First-principles data

ScNi2Al2 (P4/nmm, tetragonal) by DFT-PBEsol → enthalpy of formation -0.52 eV per atom
Co3Pd2 (P6_3/mmc, hexagonal) by DFT-r2SCAN → enthalpy of formation 0.06 eV per atom
LaAu2ZnGa (I-4m2, tetragonal) by OFR2 (remark: doubtful: it includes the strain energy of another functional's geometry) → enthalpy of formation -0.64 eV per atom
TaNbSbO7F (Amm2, orthorhombic) by SevenNet-0+D3(BJ) (machine-learned potential) → enthalpy of formation -2.36 eV per atom
Y2BiSbO8 (Cmmm, orthorhombic) by DFT-PBEsol → enthalpy of formation -2.20 eV per atom
Sc3NiAl3Si2 (P-62m, hexagonal) by DFT-HSE06 (remark: doubtful: it includes the strain energy of another functional's geometry) → enthalpy of formation -0.80 eV per atom
Pt2Co5Al7 (P2/m, monoclinic) by SevenNet-l3i5 (machine-learned potential) → enthalpy of formation -0.74 eV per atom
CdGeBr4 (C2/m, monoclinic) by N12 (remark: doubtful: it includes the strain energy of another functional's geometry) → enthalpy of formation -0.68 eV per atom
Sc3In2Al2N7 (R-3m, rhombohedral) by DFT-r2SCAN → enthalpy of formation -1.27 eV per atom
TiP2O6F2 (P-3, trigonal) by SevenNet-l3i5+D3(BJ) (machine-learned potential) → enthalpy of formation -2.60 eV per atom
Y2AlIr3 (R-3m, rhombohedral) by DFT-PBEsol → enthalpy of formation -0.90 eV per atom
Cu6Zn5Ge (P2/m, monoclinic) by vdW-DF3-opt1 (remark: doubtful: it includes the strain energy of another functional's geometry) → enthalpy of formation -0.05 eV per atom